DFT results

At the HSE06 level, the (11-20) surface of RbCaCl3 (R3c) (11.3 Å film) shows an ionization potential of 7.98 eV. At the HSE06 level, the (100) surface of Sc2V3O8 (C2/m) (5.0 Å film) shows a net magnetic moment of 0.38 μB per atom. According to optPBE-vdW, 3R-NbS2 has a volume of 20.3 Å³ per atom. According to r²SCAN+D3(BJ), Zn2WO4 (C2/c, monoclinic) has a computed widest gap near the Fermi level of 1.388 eV and a computed gap between filled and empty levels of 1.388 eV. According to r²SCAN, Cs2BaThS4 (P2/m, monoclinic) has a formation energy of -2.08 eV per atom. According to MS2, AuZn5 (P-62m, hexagonal) has a formation energy of -0.13 eV per atom. At the HSE06 level, Sc4Pt2AgZn (R-3m, rhombohedral) shows a density of states within about 0.4 eV of the Fermi level of 0.469 states/eV per atom. At the PBEsol level, ordered AlAs0.2Sb0.8 (Imm2, orthorhombic) shows a mean electron effective mass of 0.37 electron masses.